Relaxed structures from a DFT study of Ga at the coincidence interface of Mo(001) with TiN(001)

They can include metastable forms and reference structures, such as a clean host or a free molecule. Learned potentials proposed many of the starting structures, and made any amorphous part.

A periodic cell (1 Ga and 127 Mo atoms), relaxed in r2SCAN:
128
Lattice="12.6031 0 0 0 12.6031 0 0 0 12.6031" pbc="T T T"
Ga 0 0.001 0
Mo 3.112 0.001 0.001
Mo 6.301 0.001 0
Mo 9.491 0.001 -0.001
Mo -0.001 3.112 0
Mo 6.301 3.15 0
Mo 3.155 3.156 -0.001
Mo 9.447 3.155 0
Mo 0 6.302 0
Mo 3.149 6.302 -0.001
Mo 6.301 6.302 0
Mo 9.453 6.302 0
Mo 3.155 9.449 -0.001
Mo 9.448 9.449 0
Mo 0 9.492 0
Mo 6.302 9.454 0
Mo 1.593 1.594 1.593
Mo 4.728 1.576 1.574
Mo 7.873 1.575 1.574
Mo 11.009 1.596 1.593
Mo 1.574 4.729 1.573
Mo 4.724 4.726 1.575
Mo 7.878 4.725 1.574
Mo 11.029 4.73 1.573
Mo 1.573 7.875 1.573
Mo 4.724 7.879 1.575
Mo 7.879 7.88 1.575
Mo 11.028 7.875 1.574
Mo 1.595 11.01 1.593
Mo 4.729 11.031 1.573
Mo 7.874 11.029 1.574
Mo 11.008 11.009 1.595
Mo -0.001 0.001 3.111
Mo 6.301 0.001 3.148
Mo 6.301 3.15 3.149
Mo 3.149 3.15 3.149
Mo 0 6.302 3.148
Mo 3.149 6.303 3.148
Mo 9.455 6.302 3.149
Mo 3.149 9.454 3.149
Mo 6.301 9.455 3.148
Mo 9.453 9.455 3.15
Mo 3.155 0.001 3.156
Mo 9.447 0.001 3.155
Mo 0 3.156 3.154
Mo 9.453 3.151 3.15
Mo 6.301 6.302 3.155
Mo 0 9.449 3.154
Mo 1.573 1.575 4.728
Mo 4.723 1.576 4.724
Mo 7.879 1.576 4.724
Mo 11.029 1.575 4.728
Mo 1.575 4.725 4.723
Mo 4.726 4.729 4.727
Mo 7.875 4.728 4.727
Mo 11.027 4.725 4.724
Mo 1.576 7.88 4.724
Mo 4.727 7.877 4.727
Mo 7.876 7.877 4.727
Mo 11.028 7.879 4.723
Mo 1.573 11.03 4.729
Mo 4.724 11.028 4.724
Mo 7.879 11.03 4.724
Mo 11.029 11.03 4.729
Mo 0 0.001 6.301
Mo 3.148 0 6.302
Mo 6.301 0.001 6.301
Mo 9.455 0.001 6.301
Mo 0 3.15 6.301
Mo 3.148 3.149 6.301
Mo 9.454 3.15 6.301
Mo 6.301 3.157 6.301
Mo 0 6.302 6.301
Mo 3.156 6.302 6.301
Mo 6.301 6.302 6.301
Mo 9.447 6.302 6.302
Mo 6.302 9.447 6.301
Mo 0 9.454 6.301
Mo 3.148 9.455 6.301
Mo 9.454 9.455 6.301
Mo 1.573 1.575 7.873
Mo 4.724 1.575 7.878
Mo 7.879 1.576 7.879
Mo 11.029 1.575 7.874
Mo 1.574 4.725 7.879
Mo 4.727 4.727 7.876
Mo 7.875 4.728 7.875
Mo 11.027 4.724 7.879
Mo 1.575 7.879 7.879
Mo 4.728 7.876 7.876
Mo 7.876 7.875 7.875
Mo 11.028 7.879 7.879
Mo 1.573 11.029 7.874
Mo 4.724 11.028 7.879
Mo 7.879 11.028 7.879
Mo 11.029 11.029 7.874
Mo 3.155 0 9.448
Mo 9.447 0 9.447
Mo 0 3.155 9.448
Mo 6.301 6.302 9.447
Mo -0.001 9.448 9.448
Mo 0 0 9.491
Mo 6.302 0.001 9.455
Mo 3.149 3.149 9.453
Mo 6.301 3.149 9.454
Mo 9.453 3.15 9.454
Mo -0.001 6.302 9.454
Mo 3.148 6.302 9.454
Mo 9.454 6.301 9.454
Mo 3.149 9.453 9.452
Mo 6.301 9.454 9.454
Mo 9.453 9.454 9.454
Mo 1.594 1.595 11.007
Mo 4.729 1.575 11.029
Mo 7.873 1.573 11.03
Mo 11.008 1.594 11.01
Mo 1.574 4.729 11.028
Mo 4.723 4.724 11.028
Mo 7.878 4.725 11.027
Mo 11.029 4.729 11.029
Mo 1.573 7.874 11.029
Mo 4.724 7.879 11.028
Mo 7.879 7.878 11.027
Mo 11.029 7.875 11.03
Mo 1.593 11.008 11.009
Mo 4.729 11.029 11.028
Mo 7.874 11.029 11.029
Mo 11.009 11.01 11.009

A periodic cell (1 Ga and 128 Mo atoms), relaxed in r2SCAN:
129
Lattice="12.6031 0 0 0 12.6031 0 0 0 12.6031" pbc="T T T"
Mo -0.001 0 0.002
Mo 3.142 0 0.002
Mo 6.174 3.031 0.003
Mo 9.571 3.031 -0.001
Mo 0.012 3.16 0.001
Mo 3.129 3.159 0.003
Ga 7.872 4.73 0.002
Mo 0.012 6.301 0.001
Mo 3.129 6.3 0.003
Mo 6.173 6.429 0.005
Mo 9.569 6.43 0.001
Mo -0.001 9.46 0.002
Mo 3.142 9.46 0.002
Mo 6.303 9.473 0.003
Mo 9.442 9.474 0.001
Mo 6.302 12.59 0.003
Mo 9.441 12.59 0.001
Mo 1.571 1.576 1.578
Mo 4.695 1.553 1.585
Mo 7.873 1.573 1.6
Mo 11.052 1.551 1.584
Mo 1.572 4.731 1.576
Mo 4.714 4.73 1.601
Mo 11.031 4.73 1.6
Mo 1.571 7.885 1.579
Mo 4.694 7.909 1.585
Mo 7.873 7.89 1.601
Mo 11.051 7.909 1.584
Mo 1.571 11.032 1.573
Mo 4.719 11.032 1.577
Mo 7.873 11.033 1.577
Mo 11.027 11.032 1.578
Mo 7.873 4.734 2.24
Mo 0 0.001 3.154
Mo 3.142 0 3.154
Mo 6.226 3.084 3.225
Mo 9.521 3.084 3.224
Mo 0.008 3.154 3.152
Mo 3.134 3.153 3.153
Mo 0.008 6.308 3.152
Mo 3.134 6.308 3.154
Mo 6.225 6.38 3.228
Mo 9.521 6.378 3.224
Mo 0 9.461 3.155
Mo 3.142 9.46 3.154
Mo 6.296 9.469 3.154
Mo 9.451 9.47 3.152
Mo 6.295 12.596 3.153
Mo 9.451 12.596 3.152
Mo 1.571 1.575 4.729
Mo 4.7 1.557 4.735
Mo 7.873 1.558 4.746
Mo 11.047 1.558 4.734
Mo 1.57 4.73 4.729
Mo 4.7 4.731 4.747
Mo 11.043 4.731 4.747
Mo 1.571 7.885 4.729
Mo 4.699 7.904 4.736
Mo 7.873 7.903 4.748
Mo 11.047 7.905 4.735
Mo 1.571 11.032 4.725
Mo 4.717 11.032 4.728
Mo 7.872 11.032 4.729
Mo 11.027 11.033 4.728
Mo 7.871 4.731 4.848
Mo 3.143 0 6.304
Mo 12.601 0 6.303
Mo 0.009 3.15 6.302
Mo 6.266 3.124 6.305
Mo 9.48 3.123 6.302
Mo 3.133 3.15 6.304
Mo 0.008 6.31 6.303
Mo 3.132 6.31 6.305
Mo 6.264 6.337 6.306
Mo 9.479 6.336 6.302
Mo 3.143 9.46 6.304
Mo 6.292 9.47 6.304
Mo 9.453 9.469 6.303
Mo 12.601 9.46 6.303
Mo 6.291 12.594 6.304
Mo 9.452 12.594 6.303
Mo 7.873 4.729 7.759
Mo 1.57 1.575 7.878
Mo 4.697 1.555 7.872
Mo 7.871 1.557 7.859
Mo 11.045 1.557 7.872
Mo 1.571 4.73 7.878
Mo 4.7 4.73 7.86
Mo 11.044 4.73 7.86
Mo 1.57 7.885 7.878
Mo 4.697 7.902 7.873
Mo 7.871 7.902 7.861
Mo 11.044 7.903 7.872
Mo 1.57 11.031 7.882
Mo 4.717 11.031 7.879
Mo 7.872 11.031 7.878
Mo 11.027 11.031 7.879
Mo 6.223 3.082 9.384
Mo 9.519 3.08 9.379
Mo 6.223 6.376 9.384
Mo 9.518 6.377 9.382
Mo -0.001 0 9.453
Mo 3.141 0 9.453
Mo 0.007 3.152 9.453
Mo 3.133 3.152 9.455
Mo 0.007 6.307 9.454
Mo 3.133 6.306 9.456
Mo 3.141 9.46 9.453
Mo 6.293 9.467 9.455
Mo 9.448 9.468 9.454
Mo 12.602 9.46 9.453
Mo 6.293 12.594 9.455
Mo 9.448 12.594 9.453
Mo 7.871 4.726 10.367
Mo 1.57 1.576 11.028
Mo 4.693 1.551 11.023
Mo 7.87 1.571 11.006
Mo 11.05 1.551 11.022
Mo 1.569 4.73 11.031
Mo 4.713 4.73 11.007
Mo 11.03 4.731 11.007
Mo 1.57 7.884 11.029
Mo 4.693 7.909 11.023
Mo 7.871 7.887 11.007
Mo 11.049 7.907 11.022
Mo 1.57 11.031 11.034
Mo 4.717 11.031 11.029
Mo 7.871 11.031 11.031
Mo 11.025 11.031 11.03

A periodic cell (1 Ga, 73 Mo, 36 N and 36 Ti atoms), relaxed in r2SCAN with the first 26 atoms held:
146
Lattice="6.3013 6.3013 0 -6.3013 6.3013 0 -0.3913 -0.3913 23.6406" pbc="T T T"
Ti 0.128 2.231 19.224
N -2.032 6.373 19.151
Ti 2.118 4.221 19.257
N -4.114 4.291 19.339
Ti 0.077 6.375 19.267
Ti -2.03 8.482 19.267
Ti 2.101 8.51 19.252
Ti 0.106 10.506 19.252
Ti -2.035 4.213 19.351
N 0.045 4.298 19.352
N 4.235 4.281 19.358
N 2.178 6.338 19.358
Ti -4.191 6.37 19.351
Ti 4.269 6.372 19.354
N 0.043 8.448 19.354
N -4.107 8.45 19.352
N 0.029 0.049 19.465
N -2.054 2.132 19.465
Mo -3.588 4.816 21.495
Mo -0.289 4.812 21.5
Mo 2.977 5.08 21.509
Mo -3.592 8.115 21.5
Mo -0.277 8.128 21.508
Mo -0.518 1.585 21.584
Mo 3.044 7.966 21.555
Mo -0.438 11.449 21.555
Mo 0.067 2.17 0.992
Mo -3.088 5.318 0.981
Mo 0.054 5.32 0.974
Mo 3.193 5.297 0.982
Mo -3.083 8.459 0.975
Mo 0.048 8.453 0.978
Mo 3.191 8.469 0.996
Mo 0.064 11.596 0.996
Mo -1.52 3.744 2.531
Mo 1.633 3.736 2.522
Mo -4.663 6.885 2.53
Mo -1.518 6.887 2.505
Mo 1.625 6.883 2.523
Mo -1.521 10.03 2.523
Mo 1.63 10.035 2.531
Mo 4.78 6.884 2.577
Mo 0.056 2.162 4.12
Mo -3.095 5.31 4.144
Mo 0.055 5.32 4.133
Mo 3.204 5.307 4.144
Mo -3.088 8.46 4.135
Mo 3.197 8.461 4.143
Mo 0.056 11.602 4.142
Mo 0.053 8.46 4.154
Mo -1.528 3.742 5.678
Mo 1.639 3.744 5.676
Mo -4.664 6.878 5.677
Mo -1.521 6.886 5.69
Mo 1.633 6.885 5.693
Mo 4.771 6.876 5.692
Mo -1.52 10.038 5.694
Mo 1.63 10.036 5.695
Mo 0.056 2.16 7.193
Mo -3.094 5.311 7.302
Mo 0.055 5.345 7.282
Mo 3.205 5.308 7.299
Mo -3.059 8.461 7.283
Mo 0.054 8.459 7.296
Mo 3.171 8.461 7.282
Mo 0.056 11.577 7.282
Mo -1.395 3.612 8.752
Mo 1.51 3.613 8.753
Mo -4.794 7.008 8.751
Mo 4.905 7.009 8.757
Mo -1.601 6.803 8.858
Mo 1.714 6.802 8.857
Mo -1.603 10.121 8.86
Mo 1.716 10.118 8.854
Ga 0.055 8.462 10.081
Mo 0.058 2.157 10.569
Mo 0.063 5.744 10.685
Mo -2.667 8.465 10.683
Mo 2.768 8.462 10.694
Mo 0.059 11.176 10.692
Mo -2.178 4.388 10.993
Mo 2.29 4.395 10.995
Mo -4.017 6.228 10.994
Mo 4.13 6.234 11.002
Ti 0.06 8.465 12.734
N 0.058 6.342 12.815
N -2.064 8.463 12.812
N 2.179 8.461 12.83
N 0.056 10.584 12.829
N 0.055 2.159 12.892
Ti 0.056 0.114 12.979
Ti -1.99 2.16 12.98
Ti 2.104 2.164 12.982
Ti -4.191 4.214 13.012
Ti 0.06 4.206 12.98
N -2.043 4.262 13.024
N 2.159 4.262 13.032
N -4.145 6.362 13.024
Ti -1.996 6.409 12.998
Ti 2.113 6.407 13.01
N 4.26 6.363 13.038
Ti -1.998 10.518 13.009
N -2.045 6.361 15.042
Ti 0.06 6.378 15.033
Ti -2.025 8.465 15.033
N 0.059 8.463 14.997
N -2.051 2.161 15.088
Ti 0.057 2.161 15.126
N -4.141 4.263 15.071
Ti -2.041 4.258 15.053
N 0.056 4.27 15.075
Ti 2.156 4.26 15.072
N 4.259 4.264 15.071
N -6.244 6.354 15.089
Ti -4.148 6.362 15.053
N 2.161 6.363 15.072
Ti 4.262 6.365 15.074
N -4.135 8.461 15.075
Ti 2.143 8.463 15.058
Ti 0.057 10.548 15.057
Ti 0.041 0.057 17.246
Ti -2.047 2.144 17.246
N 0.056 2.16 17.193
N -2.044 4.25 17.208
Ti -4.127 4.279 17.181
Ti 0.039 4.282 17.198
N 2.159 4.262 17.186
Ti 4.26 4.287 17.2
N -4.155 6.361 17.208
Ti -2.048 6.356 17.185
N 0.065 6.364 17.175
Ti 2.183 6.363 17.199
N 4.262 6.366 17.228
Ti -4.124 8.443 17.198
N -2.04 8.471 17.175
Ti 0.046 8.452 17.187
N 2.16 8.464 17.178
N 0.058 10.564 17.178
Mo -1.912 6.494 22.944
Mo 1.241 3.345 22.99
Mo -1.909 3.368 23.028
Mo -5.039 6.496 23.027
Mo 1.221 6.498 22.986
Mo -1.906 9.627 22.986
Mo 1.232 9.636 22.996
Mo 4.383 6.487 23.176

A periodic cell (1 Ga, 73 Mo, 36 N and 36 Ti atoms), relaxed in r2SCAN with the first 26 atoms held:
146
Lattice="6.3013 6.3013 0 -6.3013 6.3013 0 -0.3913 -0.3913 23.6406" pbc="T T T"
Ti 0.128 2.231 19.224
N -2.032 6.373 19.151
Ti 2.118 4.221 19.257
N -4.114 4.291 19.339
Ti 0.077 6.375 19.267
Ti -2.03 8.482 19.267
Ti 2.101 8.51 19.252
Ti 0.106 10.506 19.252
Ti -2.035 4.213 19.351
N 0.045 4.298 19.352
N 4.235 4.281 19.358
N 2.178 6.338 19.358
Ti -4.191 6.37 19.351
Ti 4.269 6.372 19.354
N 0.043 8.448 19.354
N -4.107 8.45 19.352
N 0.029 0.049 19.465
N -2.054 2.132 19.465
Mo -3.588 4.816 21.495
Mo -0.289 4.812 21.5
Mo 2.977 5.08 21.509
Mo -3.592 8.115 21.5
Mo -0.277 8.128 21.508
Mo -0.518 1.585 21.584
Mo 3.044 7.966 21.555
Mo -0.438 11.449 21.555
Mo 0.1 2.171 0.985
Mo -3.056 5.318 0.974
Mo 0.085 5.322 0.971
Mo 3.225 5.295 0.978
Mo -3.049 8.457 0.97
Mo 0.081 8.452 0.972
Mo 3.22 8.469 0.994
Mo 0.095 11.595 0.993
Mo -1.476 3.744 2.52
Mo 1.677 3.736 2.514
Mo -4.618 6.884 2.522
Mo -1.475 6.886 2.507
Mo 1.668 6.884 2.524
Mo -1.476 10.029 2.525
Mo 1.674 10.035 2.533
Mo 4.825 6.883 2.567
Mo 0.114 2.161 4.103
Mo -3.037 5.312 4.126
Mo 0.113 5.32 4.127
Mo 3.261 5.306 4.126
Mo -3.029 8.46 4.125
Mo 0.113 8.459 4.138
Mo 3.256 8.462 4.141
Mo 0.115 11.601 4.135
Mo -1.455 3.747 5.649
Mo 1.708 3.743 5.659
Mo -4.595 6.878 5.66
Mo -1.453 6.886 5.695
Mo 1.707 6.884 5.698
Mo 4.844 6.872 5.666
Mo -1.454 10.037 5.698
Mo 1.704 10.037 5.702
Mo 0.142 2.162 7.165
Mo -3.019 5.321 7.277
Mo 3.28 5.299 7.274
Mo 0.132 5.359 7.277
Mo -2.972 8.462 7.275
Mo 0.136 8.46 7.265
Mo 3.268 8.46 7.269
Mo 0.133 11.566 7.276
Mo 1.593 3.61 8.73
Mo -1.294 3.668 8.697
Mo -4.708 7.015 8.729
Mo 5.009 6.954 8.701
Mo -1.5 6.846 8.894
Mo 1.844 6.763 8.885
Mo -1.505 10.08 8.894
Mo 1.849 10.163 8.886
Mo 0.293 8.466 10
Ga 3.346 8.461 10.242
Mo 0.124 2.158 10.534
Mo 0.076 5.708 10.667
Mo -2.64 8.465 10.66
Mo 0.069 11.224 10.664
Mo 2.301 4.369 11.006
Mo -2.142 4.484 10.976
Mo 4.158 6.14 10.985
Mo -4.004 6.252 11.005
Ti 0.025 8.464 12.695
N 0.046 6.34 12.836
N -2.073 8.463 12.832
Ti -2.091 2.161 12.907
N 0.026 2.159 12.879
N 0.043 10.586 12.852
Ti 0.038 0.126 12.979
Ti 2.095 2.163 12.987
Ti -4.212 4.173 12.991
Ti 0.041 4.195 12.981
N -2.069 4.256 12.999
N 2.145 4.259 13.032
N -4.158 6.366 13.024
Ti -1.996 6.411 13.001
N 4.233 6.369 13.011
Ti 2.092 6.451 12.992
N 2.106 8.46 13.022
Ti -1.997 10.517 13.012
Ti -2.061 4.242 15.029
Ti -4.163 6.366 15.046
N -2.058 6.353 15.044
Ti 0.049 6.38 15.041
Ti 4.243 6.38 15.048
Ti -2.039 8.467 15.05
N 0.036 8.465 15.036
N 0.041 0.054 15.083
N -2.065 2.161 15.074
Ti 0.037 2.162 15.116
N 2.151 2.159 15.077
N -4.158 4.264 15.069
N 0.039 4.27 15.071
Ti 2.139 4.255 15.064
N 4.246 4.273 15.074
N 2.144 6.363 15.069
Ti 2.117 8.465 15.115
Ti 0.047 10.546 15.067
Ti 0.031 0.06 17.242
N 0.047 2.161 17.187
N -2.052 4.249 17.201
Ti -4.133 4.283 17.193
Ti 0.029 4.28 17.193
N 2.15 4.263 17.186
Ti 4.252 4.289 17.199
N -4.163 6.361 17.209
Ti -2.059 6.355 17.185
N 0.058 6.363 17.181
Ti 2.178 6.363 17.21
N 4.255 6.369 17.22
Ti -4.131 8.442 17.196
N -2.05 8.47 17.181
Ti 0.033 8.451 17.2
N 2.151 8.463 17.204
N 0.05 10.566 17.183
Ti -2.05 2.144 17.261
Mo -1.896 6.493 22.946
Mo 1.26 3.347 22.988
Mo -1.893 3.368 23.023
Mo -5.024 6.495 23.023
Mo 1.235 6.499 22.987
Mo -1.89 9.628 22.989
Mo 1.249 9.635 22.999
Mo 4.397 6.488 23.173

A periodic cell (1 Ga, 73 Mo, 36 N and 36 Ti atoms), relaxed in r2SCAN with the first 26 atoms held:
146
Lattice="6.3013 6.3013 0 -6.3013 6.3013 0 -0.3913 -0.3913 23.6406" pbc="T T T"
Ti 0.128 2.231 19.224
N -2.032 6.373 19.151
Ti 2.118 4.221 19.257
N -4.114 4.291 19.339
Ti 0.077 6.375 19.267
Ti -2.03 8.482 19.267
Ti 2.101 8.51 19.252
Ti 0.106 10.506 19.252
Ti -2.035 4.213 19.351
N 0.045 4.298 19.352
N 4.235 4.281 19.358
N 2.178 6.338 19.358
Ti -4.191 6.37 19.351
Ti 4.269 6.372 19.354
N 0.043 8.448 19.354
N -4.107 8.45 19.352
N 0.029 0.049 19.465
N -2.054 2.132 19.465
Mo -3.588 4.816 21.495
Mo -0.289 4.812 21.5
Mo 2.977 5.08 21.509
Mo -3.592 8.115 21.5
Mo -0.277 8.128 21.508
Mo -0.518 1.585 21.584
Mo 3.044 7.966 21.555
Mo -0.438 11.449 21.555
Mo 0.068 2.144 0.987
Mo -3.088 5.29 0.974
Mo 0.055 5.297 0.971
Mo 3.195 5.27 0.976
Mo -3.08 8.431 0.972
Mo 0.047 8.425 0.971
Mo 3.188 8.441 0.993
Mo 0.065 11.568 0.991
Mo -1.522 3.705 2.52
Mo 1.634 3.697 2.511
Mo -4.663 6.844 2.522
Mo -1.518 6.848 2.507
Mo 1.624 6.845 2.523
Mo -1.521 9.99 2.524
Mo 1.629 9.996 2.533
Mo 4.78 6.844 2.57
Mo 0.058 2.111 4.104
Mo -3.097 5.259 4.126
Mo 0.055 5.266 4.131
Mo 3.206 5.257 4.127
Mo -3.086 8.409 4.127
Mo 0.054 8.407 4.136
Mo 3.196 8.409 4.136
Mo 0.056 11.55 4.133
Mo -1.531 3.677 5.649
Mo 1.644 3.678 5.648
Mo -4.665 6.814 5.66
Mo -1.522 6.818 5.696
Mo 1.633 6.816 5.697
Mo 4.771 6.813 5.676
Mo -1.519 9.977 5.699
Mo 1.629 9.974 5.701
Mo 0.056 2.081 7.166
Mo -3.103 5.243 7.278
Mo 3.215 5.24 7.275
Mo 0.056 5.255 7.271
Mo -3.047 8.39 7.276
Mo 0.054 8.382 7.264
Mo 3.158 8.39 7.276
Mo 0.056 11.496 7.276
Mo -1.452 3.517 8.696
Mo 1.565 3.516 8.697
Mo -4.795 6.931 8.73
Mo 4.91 6.931 8.735
Mo -1.637 6.682 8.888
Mo 1.75 6.679 8.885
Mo -1.563 10.027 8.893
Mo 1.675 10.026 8.889
Mo 0.057 8.243 10.005
Ga 0.057 5.173 10.24
Mo 0.053 2.087 10.53
Mo -2.707 8.454 10.66
Mo 2.816 8.453 10.663
Mo 0.059 11.155 10.664
Mo -2.269 4.362 10.977
Mo 2.386 4.367 10.978
Mo -4.039 6.218 11.006
Mo 4.154 6.223 11.012
Ti 0.06 8.501 12.7
N -2.065 8.479 12.836
N 0.056 2.189 12.878
Ti 0.062 4.308 12.915
N 2.183 8.477 12.851
N 0.057 10.597 12.852
Ti 0.057 0.126 12.985
Ti -1.979 2.181 12.979
Ti 2.093 2.184 12.982
Ti -4.193 4.216 13.015
N -2.037 4.29 12.999
N 2.154 4.291 13.006
N -4.147 6.379 13.024
Ti -1.95 6.434 12.982
N 0.06 6.421 13.005
Ti 2.072 6.433 12.991
N 4.264 6.379 13.036
Ti -1.995 10.521 13.011
Ti -2.026 4.278 15.029
Ti 2.142 4.28 15.048
Ti -4.153 6.379 15.046
N -2.044 6.379 15.04
Ti -2.023 8.478 15.042
N 0.06 8.488 15.034
N 0.058 0.07 15.09
N -2.049 2.179 15.083
Ti 0.058 2.185 15.117
N 2.167 2.178 15.069
N -4.133 4.279 15.073
N 0.057 4.285 15.06
N 4.253 4.279 15.074
Ti 0.063 6.403 15.095
N 2.162 6.381 15.069
Ti 4.267 6.382 15.065
Ti 2.14 8.477 15.067
Ti 0.058 10.562 15.075
Ti 0.04 0.066 17.244
Ti -2.045 2.153 17.242
N 0.056 2.169 17.187
Ti -4.123 4.288 17.183
N -2.043 4.258 17.201
Ti 0.039 4.287 17.21
N 2.158 4.272 17.179
Ti 4.258 4.297 17.198
N -4.155 6.37 17.208
Ti -2.054 6.362 17.193
N 0.065 6.374 17.201
Ti 2.189 6.371 17.211
N 4.264 6.376 17.227
Ti -4.125 8.454 17.193
N -2.042 8.479 17.181
Ti 0.046 8.462 17.2
N 2.162 8.472 17.183
N 0.059 10.574 17.184
Mo -1.912 6.478 22.945
Mo 1.24 3.331 22.985
Mo -1.909 3.356 23.024
Mo -5.038 6.482 23.024
Mo 1.221 6.484 22.985
Mo -1.907 9.614 22.987
Mo 1.233 9.621 22.997
Mo 4.383 6.474 23.174

A periodic cell (1 Ga, 73 Mo, 36 N and 36 Ti atoms), relaxed in r2SCAN with the first 26 atoms held:
146
Lattice="6.3013 6.3013 0 -6.3013 6.3013 0 -0.3913 -0.3913 23.6406" pbc="T T T"
Ti 0.128 2.231 19.224
N -2.032 6.373 19.151
Ti 2.118 4.221 19.257
N -4.114 4.291 19.339
Ti 0.077 6.375 19.267
Ti -2.03 8.482 19.267
Ti 2.101 8.51 19.252
Ti 0.106 10.506 19.252
Ti -2.035 4.213 19.351
N 0.045 4.298 19.352
N 4.235 4.281 19.358
N 2.178 6.338 19.358
Ti -4.191 6.37 19.351
Ti 4.269 6.372 19.354
N 0.043 8.448 19.354
N -4.107 8.45 19.352
N 0.029 0.049 19.465
N -2.054 2.132 19.465
Mo -3.588 4.816 21.495
Mo -0.289 4.812 21.5
Mo 2.977 5.08 21.509
Mo -3.592 8.115 21.5
Mo -0.277 8.128 21.508
Mo -0.518 1.585 21.584
Mo 3.044 7.966 21.555
Mo -0.438 11.449 21.555
Mo 0.067 2.17 0.99
Mo -3.088 5.317 0.979
Mo 0.055 5.322 0.975
Mo 3.195 5.297 0.974
Mo -3.081 8.459 0.976
Mo 0.048 8.453 0.974
Mo 3.191 8.468 0.993
Mo 0.064 11.596 0.993
Mo -1.521 3.743 2.527
Mo 1.634 3.737 2.53
Mo -4.663 6.882 2.527
Mo -1.518 6.886 2.513
Mo 1.625 6.884 2.527
Mo -1.52 10.029 2.526
Mo 1.63 10.034 2.547
Mo 4.779 6.882 2.597
Mo 0.056 2.159 4.113
Mo -3.094 5.309 4.139
Mo 0.055 5.317 4.134
Mo 3.204 5.306 4.121
Mo -3.088 8.459 4.134
Mo 0.054 8.459 4.14
Mo 3.199 8.456 4.131
Mo 0.053 11.602 4.13
Mo -1.524 3.747 5.664
Mo 1.642 3.746 5.667
Mo -4.658 6.88 5.662
Mo -1.525 6.879 5.701
Mo 1.628 6.879 5.692
Mo 4.773 6.876 5.724
Mo -1.525 10.032 5.692
Mo 1.635 10.04 5.705
Mo 0.061 2.164 7.18
Mo -3.096 5.308 7.31
Mo 0.044 5.341 7.3
Mo 3.198 5.3 7.263
Mo -3.062 8.449 7.299
Mo 0.048 8.451 7.258
Mo 3.161 8.462 7.271
Mo 0.059 11.566 7.269
Mo -1.422 3.585 8.733
Mo 1.514 3.617 8.733
Mo -4.819 6.982 8.731
Ga 4.891 6.992 8.747
Mo -1.609 6.796 8.882
Mo 1.752 6.791 8.881
Mo 1.717 10.12 8.89
Mo -1.616 10.157 8.882
Mo 0.06 8.468 9.959
Mo 0.131 2.231 10.56
Mo 0.061 5.666 10.624
Mo 2.887 8.419 10.61
Mo -2.748 8.463 10.617
Mo 0.013 11.298 10.601
Mo -2.167 4.405 10.999
Mo 2.291 4.398 11.009
Mo -4 6.236 10.999
Mo 4.116 6.222 11.056
Ti 0.056 8.459 12.527
N 0.06 6.354 12.822
N -2.051 8.465 12.819
N 2.169 8.461 12.822
N 0.056 10.574 12.823
N 0.059 2.162 12.896
Ti 0.065 0.121 12.978
Ti -1.983 2.169 12.98
Ti 2.102 2.168 12.979
Ti -4.207 4.198 12.986
Ti 0.063 4.205 12.979
N -2.045 4.267 13.016
N 2.159 4.262 13.037
N -4.139 6.36 13.015
Ti -1.98 6.426 12.992
Ti 2.102 6.422 13.001
N 4.258 6.361 13.045
Ti -1.982 10.506 12.998
Ti -2.041 4.256 15.043
Ti -4.149 6.363 15.043
N -2.044 6.362 15.04
Ti 0.061 6.39 15.05
Ti -2.014 8.467 15.049
N 0.061 8.466 15.03
N -2.054 2.162 15.086
Ti 0.06 2.164 15.122
N -4.141 4.264 15.06
N 0.057 4.275 15.075
Ti 2.154 4.257 15.074
N 4.26 4.265 15.068
N -6.242 6.351 15.086
N 2.162 6.364 15.069
Ti 4.265 6.368 15.067
N -4.129 8.461 15.074
Ti 2.13 8.466 15.068
Ti 0.06 10.536 15.069
Ti 0.042 0.057 17.243
Ti -2.047 2.145 17.243
N 0.056 2.16 17.189
Ti -4.125 4.28 17.177
N -2.044 4.25 17.206
Ti 0.037 4.283 17.197
N 2.16 4.264 17.186
Ti 4.262 4.289 17.197
N -4.155 6.361 17.206
Ti -2.05 6.355 17.184
N 0.066 6.365 17.18
Ti 2.184 6.365 17.197
N 4.263 6.367 17.226
Ti -4.123 8.442 17.197
N -2.04 8.471 17.18
Ti 0.046 8.451 17.199
N 2.16 8.464 17.181
N 0.06 10.564 17.181
Mo -1.912 6.493 22.947
Mo 1.241 3.345 22.995
Mo -1.91 3.369 23.026
Mo -5.037 6.496 23.026
Mo 1.222 6.497 22.99
Mo -1.907 9.628 22.989
Mo 1.233 9.637 23.006
Mo 4.385 6.488 23.187
